DFT results

* monoclinic Rb2SF6 (space group No. 12): DFT-HSE06 calculated smallest direct gap 6.30 eV
* tetragonal PaMn2P2 (space group No. 139): DFT-r2SCAN maximum local magnetic moment 2.34 μ_B, saturation magnetic polarisation J_s 0.00 T, magnitude of the spin polarization at the Fermi level 0.0 %, ferromagnetic stabilization energy relative to the lowest competing magnetic order -28 meV per magnetic atom